Simulation summary

Within DFT (r2SCAN), substitutional lithium on the zinc site (LiZn) (next to 5 Pd, 1 Ti and 8 Zn) in TiPd₂Zn₃ (P4mm) (on 1 of 12 sublattice sites) (remark: doubtful) is found to have a total spin magnetic moment of the cell of 3.12 Bohr magnetons.

Within DFT (r2SCAN), substitutional manganese on the titanium site (MnTi) (site 1 of 2) in SrTi₄O₈ (R3̄m) (on 1 of 8 sublattice sites) (remark: doubtful: the cells may be in different spin or electronic states, so their differences needn't come from the stated change) is found to have a substitution energy of 2.03 eV.

Within hybrid DFT (HSE06), substitutional iron on the tin site (FeSn) in ordered Sn₀.₂₅Ge₀.₂₅Si₀.₅O₂ (P2) (on 1 of 4 sublattice sites) is found to have a cell length a of 4.290 Å, a unit cell dimension b of 5.254 Å, a unit cell dimension c of 4.713 Å, an average bond length at the dopant site (6 nearest neighbors) of 1.919 Å and a ΔV_atom/V_atom of -1.373 %.

Within DFT (LDA), Cs₂PbF₆ (112̄0) (P3̄m1) (thickness t = 12.8 Å) is found to have an IP of 8.20 eV.

ordered Ga₀.₂₅Al₀.₇₅As₀.₂₅Sb₀.₇₅ (112̄0) (P3m1) (thickness t = 10.7 Å) was studied in sX-LDA, where its electron affinity χ equals 4.10 eV.

Within DFT (r2SCAN), Se substituting for Cl in Ag2ZnCl4 (I-4) (12.5% Se) (remark: doubtful: the cells may differ in a second way, such as a distortion that only some of them made, so their differences needn't come from the stated change) is found to have a largest atomic spin magnetic moment of 0.440 Bohr magnetons.

Within DFT-PBEsol, substitutional aluminum on the silicon site (AlSi) in Ti₄Si₂CN (P3̄m1) (on 1 of 8 sublattice sites) is found to have a substitution energy of 0.40 eV.

NiAlNO (P4/nmm) was studied in PET-OMAD-S (machine-learned potential), where its volume per atom equals 10.4 A^3/atom.

CaPtSiGe2 (I4mm) was studied in DFT (LDA), where its electronic density of states near the Fermi level (within about 0.4 eV) equals 0.326 states/eV per atom.

Within r2SCAN+rVV10, substitutional tantalum on the zirconium site (TaZr) in ZrNb₂CN₂ (P3̄m1) (on 1 of 4 sublattice sites) is found to have a substitution energy of 1.95 eV.

Within HSEsol, a neutral vacant indium site (VIn) (site 2 of 2) in Zn₃In₂Ge₃N₈ (Cmm2) (32-site supercell) is found to have an electronic density of states near the Fermi level (within about 0.4 eV) of 0.148 states/eV per atom.

Within DFT (r2SCAN), a neutral vacant tellurium site (VTe) (5-fold site) in Hf₂InTe₄ (P2/m) (28-atom supercell, referenced to the pure elements) is found to have a formation enthalpy of 2.19 eV.

Within HSE06+D3(BJ), substitutional hafnium on the tantalum site (HfTa) (site 1 of 2) in 4Hc-TaSe₂ (on 1 of 16 sublattice sites) (remark: doubtful: the cells may differ in a second way, such as a distortion that only some of them made, so their differences needn't come from the stated change) is found to have an electronic density of states near the Fermi level (within about 0.4 eV) of 0.404 states/eV per atom.

Measurements on CdGeP2 (I-42d) find a band gap of 1.8 eV (chalcopyrite, 298 K). CdGeP₂ chalcopyrite was studied in DD-PBE0, where its calculated widest gap in the density of states around EF equals 1.340 eV and its calculated highest occupied to lowest unoccupied eigenvalue gap equals 1.340 eV.

Within DFT (r2SCAN), a neutral vacant tin site (VSn) (site 1 of 3) in Ba₂MnPt₃Sn₄ (P4̄m2) (30-atom supercell, referenced to the pure elements) is found to have a formation enthalpy of 2.04 eV.

Within DFT (r2SCAN), Pt2CuAl3 (P-4m2) is found to have an electronic density of states near the Fermi level (within about 0.4 eV) of 0.374 states/eV per atom.